rock-salt cadmium monoxide by r²SCAN → median energy of optical transitions 5.712 eV
ZrMoWO8 in No. 9 by HSE → median energy of optical transitions 8.553 eV
Na6S2O9 in I4/mmm by mTASK → median energy of optical transitions 16.27 eV
LaAgSeSO8 in No. 156 by GGA-PBEsol → median energy of optical transitions 8.910 eV
Mg2GaAl2InO8 in No. 8 by HSE → median energy of optical transitions 13.02 eV, excess enthalpy over a mechanical mixture of R3m Mg2GaAl3O8 and R3m Mg2GaIn3O8 44.58 meV atom⁻¹
MgCdHf2Ti2O10 in Cm by TASK → median energy of optical transitions 8.741 eV
Ga2AlAsSb2 in P1 by HSE12 → median energy of optical transitions 4.397 eV
RaAlSiH in No. 156 by SCAN → median energy of optical transitions 3.103 eV
Cs2CdTiO4 in No. 82 by r2SCAN50+SOC → median energy of optical transitions 13.22 eV
SrGa2S4 (strontium gallium sulfide) in No. 97 by HSE → median energy of optical transitions 7.563 eV
Au4SiGeO6 in No. 1 by GW (G0W0@PBEsol) → median energy of optical transitions 7.343 eV
cubic barium metastannate by r²SCAN → median energy of optical transitions 9.346 eV
SnC2N4 in No. 224 by HSE → median energy of optical transitions 8.874 eV
InTaO4 (indium orthotantalate) in No. 109 by GGA-PBEsol → median energy of optical transitions 6.549 eV
LiAg2PSe4 in No. 121 by HSE → median energy of optical transitions 6.014 eV, excess enthalpy over a mechanical mixture of I-42m Li3PSe4 and I-42m Ag3PSe4 3.477 meV atom⁻¹
ScInW2O8 in No. 164 by GGA-PBEsol → median energy of optical transitions 6.636 eV
YBi5Sc2O12 in No. 1 by HSE → median energy of optical transitions 7.270 eV
Au2GeO3 in No. 9 by r²SCAN → median energy of optical transitions 5.881 eV
ZnSe (zinc monoselenide) in No. 136 by r²SCAN → median energy of optical transitions 5.857 eV
KAlSe2 in No. 15 by GGA-PBEsol → median energy of optical transitions 6.029 eV
Sn2MgO3 in No. 31 by HSE06+BSE → median energy of optical transitions 3.607 eV
HfTiZr2S8 in C2 by HSE06+D3 → median energy of optical transitions 5.128 eV, excess enthalpy over a mechanical mixture of C2/c HfZrS4 and C2/c TiZrS4 4.574 meV atom⁻¹
SrScAgTe2Se in No. 36 by r2SCANh → median energy of optical transitions 4.697 eV
InGaO3 in P61 by HSE → median energy of optical transitions 10.46 eV
cotunnite HfO2 in Pnma by r2SCAN+rVV10 → median energy of optical transitions 9.476 eV
As2SSe2 in No. 12 by HSE06+D3(BJ) → median energy of optical transitions 2.727 eV
SeO2 (selenious anhydride) in No. 26 by r2SCAN+D3(BJ) → median energy of optical transitions 7.240 eV
La4Cu4S7O in No. 160 by GGA-PBEsol → median energy of optical transitions 4.435 eV
RhBiS in P213 by HSE06+BSE → median energy of optical transitions 2.435 eV
KNaCdPbS4 in No. 5 by r²SCAN → median energy of optical transitions 5.504 eV
Li2CdGeO4 in Pmn21, Zn substituting for Cd, 1 in 4 by GGA-PBEsol → median energy of optical transitions 9.026 eV
Lu4Sn3GeO14 in No. 166 by r²SCAN → median energy of optical transitions 9.804 eV, excess enthalpy over a mechanical mixture of Fd-3m Lu2Sn2O7 and Fd-3m Lu2Ge2O7 3.004 meV atom⁻¹